Simulation summary

low-density amorphous structure of InGaZnO4 at 4.75 grams per cubic centimetre, Ga atom (bonded to 4 O; 3.63 Å from the defect) at an O vacancy holding one H (charge +1; as H on metal; the missing O was bonded to 1 In, 1 Ga and 2 Zn; nearest metals Zn at 1.7 Å, Zn at 1.9 Å, Ga at 2.2 Å, In at 2.5 Å and Zn at 3.1 Å) by DFT-r2SCAN (remark: such values missed their lab check; a learned potential made the glass) -> ⁷¹Ga quadrupolar coupling constant C_Q 15.1 MHz, asymmetry parameter η of the electric field gradient tensor 0.83